| Compound | Symmetry | System | Functional | Remark | Result |
|---|---|---|---|---|---|
| T2-Ta₅B₂Si | - | neutral tantalum monovacancy (V_Ta) (9-fold site), supercell of 32 atoms | r2SCAN | - | density of electronic states g(E) within roughly 0.4 eV on either side of the Fermi level 0.341 states/eV per atom |
| Ta₁₉MoNb₄C₁₂ | P3m1 | - | r2SCAN+D3(BJ)-ATM | - | density of electronic states g(E) within roughly 0.4 eV on either side of the Fermi level 0.284 states/eV per atom |
| YZr5In6 | Immm | - | PBEsol | - | density of electronic states g(E) within roughly 0.4 eV on either side of the Fermi level 0.725 states/eV per atom; G_Hill 47.34 GPa; Young's modulus (Voigt–Reuss–Hill average) 121.8 GPa; Poisson's ratio from the Hill-averaged bulk and shear moduli 0.287; longitudinal sound velocity v_l (polycrystalline) 4.499 km/s; speed of sound (shear waves, polycrystal) 2.460 km/s |
| D019 Ti3In | P63/mmc | - | HSE03 | - | density of electronic states g(E) within roughly 0.4 eV on either side of the Fermi level 0.819 states/eV per atom |
| Pd₂CuSn₄ | C2/m | - | HSE06 | - | density of electronic states g(E) within roughly 0.4 eV on either side of the Fermi level 0.316 states/eV per atom |
| ordered Si₀.₅Ge₀.₁₂₅Sn₀.₃₇₅ | Pmm2 | - | optB88-vdW | - | density of electronic states g(E) within roughly 0.4 eV on either side of the Fermi level 0.077 states/eV per atom |
| Zr₄PtCu | P2/m | - | r2SCAN | - | density of electronic states g(E) within roughly 0.4 eV on either side of the Fermi level 0.700 states/eV per atom |
| SnGe₂ | Pmm2 | indium dopant on a tin site (In_Sn) (site 2 of 4), substitution level 1/8 | PBEsol | - | density of electronic states g(E) within roughly 0.4 eV on either side of the Fermi level 0.119 states/eV per atom |
| Y₄In₂O | I4/mmm | neutral antisite yttrium on the indium sublattice (Y_In), supercell of 35 atoms | HSE06 | - | density of electronic states g(E) within roughly 0.4 eV on either side of the Fermi level 0.474 states/eV per atom |
| BaLaAu₂Zn₂ | P3̄m1 | gallium dopant on a zinc site (Ga_Zn), substitution level 1/8 | r2SCAN+SOC | - | density of electronic states g(E) within roughly 0.4 eV on either side of the Fermi level 0.664 states/eV per atom |
| Ti₃B₂ | P4/mbm | - | LDA | - | density of electronic states g(E) within roughly 0.4 eV on either side of the Fermi level 0.974 states/eV per atom |
| molybdenum diphosphide (MoP₂) | Cmc2₁ | - | SCAN+rVV10 | - | density of electronic states g(E) within roughly 0.4 eV on either side of the Fermi level 0.163 states/eV per atom |
| MgVF₆ | R3̄ | oxygen dopant on a fluorine site (O_F), substitution level 1/24 | r2SCAN | doubtful: the cells may differ in a second way, such as a distortion that only some of them made, so their differences needn't come from the stated change | density of electronic states g(E) within roughly 0.4 eV on either side of the Fermi level 0.120 states/eV per atom |
| Zr₃Nb₂CN₄ | Cm | hafnium dopant on a niobium site (Hf_Nb) (next to 3 C and 3 N), substitution level 1/6 | LDA | - | density of electronic states g(E) within roughly 0.4 eV on either side of the Fermi level 0.348 states/eV per atom |
| Zr5ScNbRh5 | P1 | close pair | r2SCAN | - | density of electronic states g(E) within roughly 0.4 eV on either side of the Fermi level 0.668 states/eV per atom; pair interaction energy (negative = attractive) -0.121 eV |
| ZrNbVGe₆ | P2 | - | r2SCAN+SOC | - | density of electronic states g(E) within roughly 0.4 eV on either side of the Fermi level 0.332 states/eV per atom; enthalpy of mixing ΔH_mix from the C222 end members Zr₂VGe₆ and Nb₂VGe₆ -3.842 meV/atom |